compound & system & method & result \\
\hline
[Cu(NH3)6]²⁺ in aqueous solution & doublet state, octahedral geometry & ωB97M-V/SMD//B3LYP-D4 with no outer waters & intrinsic atomic orbital charge on Cu 1.36 e; mean intrinsic atomic orbital charge per ammonia ligand 0.11 e; intrinsic atomic orbital charge on the most positive H 0.333 e; spin population on Cu 0.72 \\
aqueous species Cu(C2H5O7P2)(OH)(H2O)2²⁻ & square pyramidal, doublet, ligand bound by 2 phosphoryl O, protonated at alcohol O and phosphoryl O; ligand, in any protonation state: 1-hydroxyethane-1,1-diphosphonate & ωB97M-V/SMD//B3LYP-D4 with no outer waters & intrinsic atomic orbital charge on Cu 1.40 e; intrinsic atomic orbital charge on the 1-hydroxyethane-1,1-diphosphonate ligand -2.63 e; mean intrinsic atomic orbital charge per water ligand 0.01 e; intrinsic atomic orbital charge on the hydroxide ligand -0.79 e; intrinsic atomic orbital charge on the most positive H 0.430 e; spin population on Cu 0.74 \\
[Cu(C2H3O2)2]− in water & linear, singlet, ligand bound by 2 carboxyl O; ligand, in any protonation state: acetate & ωB97M-V/SMD//B3LYP-D4 with no outer waters & intrinsic atomic orbital charge on Cu 0.67 e; mean intrinsic atomic orbital charge per acetate ligand -0.83 e \\
monocation [Cu(C3H4N2)2]⁺ in water solution & linear, singlet, ligand bound by 2 ring N, protonated at ring N ×2; ligand, in any protonation state: imidazole & ωB97M-V/SMD//B3LYP-D4 with no outer waters & intrinsic atomic orbital charge on Cu 0.68 e; mean intrinsic atomic orbital charge per imidazole ligand 0.16 e; intrinsic atomic orbital charge on the most positive H 0.377 e \\